According to B2GP-PLYP-D3(BJ)//ωB97X-D3(BJ), gaseous InCl2(OEt) (name: dichloro(ethoxo)indium) (remark: not checked against measurements) has a first vertical ionization energy of 10.36 eV, a vertical electron affinity of 0.80 eV, an adiabatic electron affinity Eea of 2.08 eV and a vertical photodetachment energy of the anion of 3.23 eV.

At the rev-vdW-DF2 level, an ordered monolayer of the phosphonic acid C4H11O3P (R-PO(OH)2 → RPO3H* + ½ H2, R = butyl) on adsorbate-free Ta(110) surface (5.21 molecules per nm², 2 per cell) (remark: this kind of calculation missed its lab check; such changes were mostly too negative; a proton has passed between the heads, so the equation gives their average form) shows a work function change upon coating of -2.72 eV.

At the r²SCAN+rVV10 on r²SCAN geometries level, one additional Ru atom in an amorphous SiO2 network carrying one OH group per six Si atoms (charge 0, mean over cells) (remark: not checked against measurements; the glass is a bond-switching model; a lower path may be missing) shows a barrier to diffuse 10 Å from its lowest-energy site of 2.06 eV.

According to r²SCAN+rVV10, antipolar o-Hf0.5Zr0.5O2 (Pbca) with 6.25% Y cation substitution compensated by 1.56% vacancies on the O sublattice (clamped to the polar phase's (001) plane at +3% biaxial strain, in its own lowest orientation, one quasi-random Hf15Zr15Y2O63 cell) has an average Bader charge per Y atom of 2.24 e, an average Bader charge per Hf atom of 2.73 e, an average Bader charge per Zr atom of 2.68 e and an average Bader charge per O atom of -1.36 e.